collision-limit rate theory on CCSD(T)//ωB97X-D3(BJ) gives the gas-phase ligand exchange Zr(CH3)2Cl2 + Al(CH3)3 → Zr(CH3)3Cl + Al(CH3)2Cl (remark: not checked against measurements; no saddle was found, and the real rate may be far lower) a log10 of an upper bound on the rate constant in cm³ molecule⁻¹ s⁻¹ (100 °C, high-pressure limit) of -14.2, a log10 of an upper bound on the rate constant in cm³ molecule⁻¹ s⁻¹ (200 °C, high-pressure limit) of -13.0, a log10 of an upper bound on the rate constant in cm³ molecule⁻¹ s⁻¹ (300 °C, high-pressure limit) of -12.2 and a log10 of an upper bound on the rate constant in cm³ molecule⁻¹ s⁻¹ (400 °C, high-pressure limit) of -11.7.

collision-limit rate theory on r2SCAN-D4//ωB97X-D3(BJ) gives the gas-phase ligand-exchange reaction HfF4 + In(CH3)3 → Hf(CH3)F3 + In(CH3)2F (remark: not checked against measurements; no saddle was found, and the real rate may be far lower) a log10 of an upper bound on the rate constant in cm³ molecule⁻¹ s⁻¹ (100 °C, high-pressure limit) of -21.7, a log10 of an upper bound on the rate constant in cm³ molecule⁻¹ s⁻¹ (200 °C, high-pressure limit) of -18.9, a log10 of an upper bound on the rate constant in cm³ molecule⁻¹ s⁻¹ (300 °C, high-pressure limit) of -17.2 and a log10 of an upper bound on the rate constant in cm³ molecule⁻¹ s⁻¹ (400 °C, high-pressure limit) of -15.9.